Rh6VTi in P4/mmm by r²SCAN → interband part of Im ε(ω) at a photon energy of 0.5 eV 37, interband part of Im ε(ω) at a photon energy of 0.75 eV 43, interband part of Im ε(ω) at a photon energy of 1 eV 62, interband part of Im ε(ω) at a photon energy of 1.25 eV 59, interband part of Im ε(ω) at a photon energy of 1.5 eV 67, interband part of Im ε(ω) at a photon energy of 2 eV 53
MoRhCu in Imm2 by r²SCAN → interband part of Im ε(ω) at a photon energy of 3 eV 28, interband part of Im ε(ω) at a photon energy of 5 eV 9.4
SrAg2AlSe4 in I222 by r²SCAN+rVV10 → interband part of Im ε(ω) at a photon energy of 3 eV 3.8, interband part of Im ε(ω) at a photon energy of 5 eV 7.0
BiBa2TeO6 in Fm-3m by r²SCAN → interband part of Im ε(ω) at a photon energy of 0.5 eV 0.00, interband part of Im ε(ω) at a photon energy of 0.75 eV 0.00, interband part of Im ε(ω) at a photon energy of 1 eV 0.00, interband part of Im ε(ω) at a photon energy of 1.25 eV 0.00, interband part of Im ε(ω) at a photon energy of 1.5 eV 0.00, interband part of Im ε(ω) at a photon energy of 2 eV 0.62
GaPt7 in Fm-3m by r²SCAN → interband part of Im ε(ω) at a photon energy of 3 eV 11, interband part of Im ε(ω) at a photon energy of 5 eV 6.5
Ir2CoScB in P4/mmm by r²SCAN → interband part of Im ε(ω) at a photon energy of 3 eV 21, interband part of Im ε(ω) at a photon energy of 5 eV 11
AlAu6Cu2 in C2/m by r²SCAN → interband part of Im ε(ω) at a photon energy of 3 eV 8.1, interband part of Im ε(ω) at a photon energy of 5 eV 5.0
PtGe2 in P21/c by r²SCAN → interband part of Im ε(ω) at a photon energy of 3 eV 18, interband part of Im ε(ω) at a photon energy of 5 eV 8.9
CuAu3ZnGa in P21/m by r²SCAN → interband part of Im ε(ω) at a photon energy of 0.5 eV 98, interband part of Im ε(ω) at a photon energy of 0.75 eV 75, interband part of Im ε(ω) at a photon energy of 1 eV 56, interband part of Im ε(ω) at a photon energy of 1.25 eV 34, interband part of Im ε(ω) at a photon energy of 1.5 eV 25, interband part of Im ε(ω) at a photon energy of 2 eV 16
Cu2Ni4Mo in Cmmm by r²SCAN → interband part of Im ε(ω) at a photon energy of 3 eV 14, interband part of Im ε(ω) at a photon energy of 5 eV 7.3
YMgAl3 in Cmcm by r²SCAN → interband part of Im ε(ω) at a photon energy of 0.5 eV 70, interband part of Im ε(ω) at a photon energy of 0.75 eV 60, interband part of Im ε(ω) at a photon energy of 1 eV 38, interband part of Im ε(ω) at a photon energy of 1.25 eV 33, interband part of Im ε(ω) at a photon energy of 1.5 eV 33, interband part of Im ε(ω) at a photon energy of 2 eV 28
RuUSb2 in P4/nmm by r²SCAN → interband part of Im ε(ω) at a photon energy of 0.5 eV 64, interband part of Im ε(ω) at a photon energy of 0.75 eV 60, interband part of Im ε(ω) at a photon energy of 1 eV 52, interband part of Im ε(ω) at a photon energy of 1.25 eV 34, interband part of Im ε(ω) at a photon energy of 1.5 eV 28, interband part of Im ε(ω) at a photon energy of 2 eV 24
ScIr5Ga4 in P4/mmm by r²SCAN → interband part of Im ε(ω) at a photon energy of 0.5 eV 46, interband part of Im ε(ω) at a photon energy of 0.75 eV 38, interband part of Im ε(ω) at a photon energy of 1 eV 23, interband part of Im ε(ω) at a photon energy of 1.25 eV 20, interband part of Im ε(ω) at a photon energy of 1.5 eV 16, interband part of Im ε(ω) at a photon energy of 2 eV 13
Pt2YGe2 in P4/nmm by r²SCAN → interband part of Im ε(ω) at a photon energy of 3 eV 10, interband part of Im ε(ω) at a photon energy of 5 eV 7.8
TiTa2Al in P4/mmm by r²SCAN → interband part of Im ε(ω) at a photon energy of 0.5 eV 49, interband part of Im ε(ω) at a photon energy of 0.75 eV 52, interband part of Im ε(ω) at a photon energy of 1 eV 45, interband part of Im ε(ω) at a photon energy of 1.25 eV 33, interband part of Im ε(ω) at a photon energy of 1.5 eV 31, interband part of Im ε(ω) at a photon energy of 2 eV 27
Ni12Sc2P7 in P-6 by r²SCAN → interband part of Im ε(ω) at a photon energy of 0.5 eV 88, interband part of Im ε(ω) at a photon energy of 0.75 eV 48, interband part of Im ε(ω) at a photon energy of 1 eV 39, interband part of Im ε(ω) at a photon energy of 1.25 eV 28, interband part of Im ε(ω) at a photon energy of 1.5 eV 21, interband part of Im ε(ω) at a photon energy of 2 eV 16